First-principles data

rev-vdW-DF2 predicts that the Mg_Si defect 1.6 Å beneath the Ni/Si-terminated (010) surface of NiSi (axes b < a < c) has a height of the magnesium atom over the uppermost atoms of the pristine surface of -1.60 Å, a deviation of the magnesium atom from the regular lattice position of 0.21 Å, a distance between Mg and the closest Ni atom of 2.45 Å, a distance between Mg and the closest Si atom of 2.68 Å, an AIM atomic charge q_Mg of 1.49 e and a maximal displacement magnitude among host atoms of 0.35 Å.

rev-vdW-DF2 gives substitutional Mg on a top-layer Si site of the Mo/Si-terminated tetragonal MoSi$_{2}$(110) surface a height of the magnesium atom over the uppermost atoms of the pristine surface of 0.61 Å, a deviation of the magnesium atom from the regular lattice position of 0.61 Å, a distance between Mg and the closest Si atom of 2.63 Å, a distance between Mg and the closest Mo atom of 2.82 Å, an AIM atomic charge q_Mg of 1.43 e and a maximal displacement magnitude among host atoms of 0.13 Å.